Compound	System	Theory	Remark	Result
gas-phase reaction CH3C(O)OH + Si(OH)3(Si(OH)3) → SiH(OH)3 + Si(OH)3(OC(O)(CH3))	second reactant: a molecular model of an oxygen vacancy, which is an Si-Si bond; surface modeled: silica	PBE0-D3(BJ)//ωB97X-D3(BJ)	not checked against measurements	Δ_rH(298 K) -118.5 kJ mol⁻¹
gas-phase reaction TeH(iBu) → TeH2 + Me2C=CH2	-	CCSD(T)//PBE0-D3(BJ)	not checked against measurements	ΔH_rxn at 298 K 76.2 kJ mol⁻¹
gas-phase reaction Al(CH3CH(CH2)CH3)2Cp → Al(CH3CH(CH2)CH3)Cp + CH3CH(CH2)CH3	-	rev-vdW-DF2//PBE0-D3(BJ)	not checked against measurements	Δ_rH(298 K) 285.7 kJ mol⁻¹
the gas-phase reaction HCl + Si(OH)(OSiH3)3 → H2O + SiCl(OSiH3)3	second reactant: a molecular model of a lone silanol; surface modeled: silica	r²SCAN-D4//ωB97X-D3(BJ)	not checked against measurements	Δ_rH(298 K) 13.7 kJ mol⁻¹
gas-phase ligand exchange Ir(acac)(CO)2 + Zn(C2H5)2 → Ir(C2H5)(CO)2 + Zn(C2H5)(acac)	acac: acetylacetonate	PW6B95-D3(BJ)//ωB97X-D3(BJ)	not checked against measurements	Δ_rH(298 K) 17.7 kJ mol⁻¹
gas-phase reaction Sb(NMe2)3 + NH3 → Sb(NH2)(NMe2)2 + HNMe2	-	PBE0-D3(BJ)	not checked against measurements	ΔH_rxn at 298 K 5.9 kJ mol⁻¹; reaction entropy at 298 K and 1 bar 27 J/(mol K)
gas-phase reaction Al(C2H5)2(EtCp) → Al(C2H5)(EtCp) + C2H5	-	ωB97M-V//PBE0-D3(BJ)	not checked against measurements	Δ_rH(298 K) 310.7 kJ mol⁻¹
gas-phase reaction SiCl3CH2CHCH2 → SiCl3CHCHCH2 + H	-	CCSD(T)//PBE0-D3(BJ)	not checked against measurements	Δ_rH(298 K) 359.2 kJ mol⁻¹
gas-phase reaction Cu(P(CH3)3)(acac) → Cu(acac) + P(CH3)3	acac: acetylacetonate	RPBE//PBE0-D3(BJ)	not checked against measurements	Δ_rH(298 K) 155.0 kJ mol⁻¹
gas-phase reaction cyclo[C(CH2CH3)(SiH3)CHCHCHCH] → cyclo[C(SiH3)CHCHCHCH] + C2H5	-	PBE0-D3(BJ)	-	Δ_rH(298 K) 286.8 kJ mol⁻¹; reaction entropy at 298 K and 1 bar 213 J/(mol K)
gas-phase reaction RuHBr2 → RuBr + HBr	-	PBE0-D3(BJ)	not checked against measurements; spin-orbit coupling is treated only roughly	ΔH_rxn at 298 K 214.2 kJ mol⁻¹; reaction entropy at 298 K and 1 bar 122 J/(mol K)
the gas-phase abstraction Cu(iPr-amd) + OH → Cu(CH3CH(CH3)NC(CH3)NC(CH3)CH3) + H2O	iPr-amd: N,N'-diisopropylacetamidinate	PBE0-D3(BJ)//ωB97X-D3(BJ)	the same calculation in ωB97M-V missed its lab check on transition metals' reaction enthalpies	Δ_rH(298 K) -161.6 kJ mol⁻¹